Simulation summary

compound; method; remark; Δ_rE for separately adsorbed species [eV]
the reaction CH2CHCHC* → CHCHCHC* + H* on Si-terminated C49-TiSi2(021) (axes a < c < b); r²SCAN+rVV10//rev-vdW-DF2; not checked against measurements; 0.12
the reaction HBr* → Br* + H* on Al/Sc-terminated Al3Sc(111); optB88-vdW//rev-vdW-DF2; not checked against measurements; -1.93